Computed values

amorphous Al2O3 with 7.2 OH per nm², surface Al atom (bonded to 4 O, and to O of the adsorbate; 1.5 Å below the adsorbate-free surface's top heavy atom) beside reacted HCHO (turned into CH3O2 (with OH from the slab, on Al)), coverage 0.90 per nm² by PBEsol ΔSCF on r²SCAN+rVV10 geometries (remark: one small patch, and a learned potential made the glass; the surface is metastable, as it has a lower form; its calibration, in a metal, may not carry over; other products may be lower) -> Al 2p3/2 binding energy (referenced to the vacuum level of the adsorbate-free surface, calibrated to one measured line) 79.38 eV